Crystal & Space group & Case & Theory & Computed band gap [eV] \\
\hline
Nb4MoGe3 & I4/mcm & - & HISS & 0.00 \\
Sr2ZnPAs & - & (100) film, about 14 Å thick (on the ordered crystal's own axes) & HSE06 hybrid DFT & 1.13 \\
Rh3V & P6_3/mmc, no. 194 & - & HSE06 hybrid DFT & 0.00 \\
Zn4Mg4Te3Se5 & P1, no. 1 & - & MN12-SX & 2.57 \\